Calculated properties

According to r2SCAN+SOC, the (11-20) surface of Ba-Rh-Cu compound BaRhCu2 (R-3m) (slab thickness = 6.4 Å) (remark: doubtful: it includes the strain energy of another functional's geometry) has a γ_surf of 1.15 J/m^2.